La2O7SrW (space group P21/c); r2SCAN; valence-band separation E_v1 − E_v2: 0.00 eV
LiNa3O6Sn2 (space group C2/m); r2SCAN; Sn 5s orbital occupancy per atom: 0.7; normalized first moment of the occupied Sn 5s projected density of states about the VBM: -5.39 eV; Sn 5p orbital occupancy per atom: 0.9; normalized first moment of the occupied Sn 5p projected density of states about the VBM: -2.93 eV; O 2p orbital occupancy per atom: 5.1; normalized first moment of the occupied O 2p projected density of states about the VBM: -1.34 eV
Au2Ca2GaMg3 (space group Cm); r2SCAN; rigidity modulus: 20.4 GPa; Young's modulus (Y): 54.0 GPa; Poisson ratio: 0.32; mass density: 5.64 g cm⁻³; bulk modulus of elasticity: 49.5 GPa; elastic anisotropy index Aᵁ: 2.5
O4Pd3Sr (space group Pm-3n); r2SCAN; reflectivity (450 nm): 38 %; reflectivity (550 nm): 31 %; reflectivity (633 nm): 42 %; reflectivity (650 nm): 46 %